DFT results

La2 Mg4 Ni1 Pt1 (#38) by DFT (r2SCAN) -> width of the photon-energy range with hyperbolic dispersion 0.00 eV, mean imaginary part of the interband dielectric function from 800 to 2500 nm 35
Eu2SnS4 (Pbam) by r2SCAN+rVV10 -> calculated electronic band gap 0.00 eV
Mg3 O14 P2 Pb3 Te1 (#150) by DFT (r2SCAN) -> energy spacing of the two uppermost valence bands 0.00 eV
Fe2NiPd6 (Fmmm) by DFT (r2SCAN) (remark: metallic, and in good metals electrons carry most of the heat) -> B/G 2.82, longitudinal wave speed c_L 5.00 km s⁻¹, speed of sound (transverse waves) 2.46 km s⁻¹, Debye velocity 2.76 km s⁻¹, Debye temperature 341 K, minimum lattice contribution to the thermal conductivity 0.95 W m⁻¹ K⁻¹